Calculated properties

r²SCAN predicts that the (101) surface of Ag2Cu2O3 in I41/amd (ending in O over Ag3Cu and, on the other side, ending in 2 O over AgCu3) has an average surface energy of 0.82 J/m², an unoccupied surface-state position below the conduction band edge of 0.45 eV and a half the trace of the mean surface stress tensor (tensile positive) of 1.3 N/m.

r²SCAN gives the (100) surface of Al8Ge in I4/mmm (ending in half a plane of Al2Ge over 3 Al) an average surface energy of 0.92 J/m² and a half the trace of the mean surface stress tensor (tensile positive) of 0.9 N/m.

r²SCAN gives triclinic RuSi$_4$P$_4$ (101) in P1 (P-terminated, with P and Si beneath and, on the other side, Si-terminated, with P beneath) an average surface energy of 1.55 J/m² and a half the trace of the mean surface stress tensor (tensile positive) of 2.1 N/m.

r²SCAN gives tetragonal NiPd$_5$ (001) in P4/mmm (Pd-terminated, with Pd, Pd, Pd and Ni beneath and, on the other side, Pd-terminated, with Ni beneath) an average surface energy of 1.70 J/m² and a half the trace of the mean surface stress tensor (tensile positive) of 1.8 N/m.